{"formula": "NTiZr", "sg": "No. 12", "case": "(0 0 1) surface plane, film 4.9 angstroms in thickness", "xc": "r2SCAN+SOC", "remark": "doubtful: the average over energy may be far from the value at the Fermi level itself, and can even change the other way", "density of states within about 0.2 eV of the Fermi level [states/eV per atom]": 0.999}
{"formula": "CuHf4Zn", "sg": "No. 124", "case": "(1 0 1) surface plane, film 5.9 angstroms in thickness", "xc": "r²SCAN", "density of states within about 0.2 eV of the Fermi level [states/eV per atom]": 1.194}
{"formula": "LiPbYb", "sg": "No. 187", "case": "(11-20) surface plane, film 7.3 angstroms in thickness", "xc": "SOGGA", "density of states within about 0.2 eV of the Fermi level [states/eV per atom]": 0.493}
{"formula": "B2CoFeLa", "sg": "No. 119", "xc": "r²SCAN", "density of states within about 0.2 eV of the Fermi level [states/eV per atom]": 0.379}
{"formula": "RhSb2Sr6", "sg": "No. 189", "case": "(10-10) surface plane, film 15.0 angstroms in thickness", "xc": "r²SCAN", "remark": "doubtful", "density of states within about 0.2 eV of the Fermi level [states/eV per atom]": 0.491}
{"formula": "BaGePd2", "sg": "No. 166", "xc": "MS1", "density of states within about 0.2 eV of the Fermi level [states/eV per atom]": 0.564, "mean Fermi velocity [10⁵ m/s]": 5.853}
{"formula": "Ag4BaSb2", "sg": "No. 136", "case": "(1 0 0) surface plane, film 12.7 angstroms in thickness", "xc": "HSE06", "density of states within about 0.2 eV of the Fermi level [states/eV per atom]": 0.229}
{"formula": "NPdTi2", "sg": "No. 194", "xc": "SG4", "density of states within about 0.2 eV of the Fermi level [states/eV per atom]": 0.805}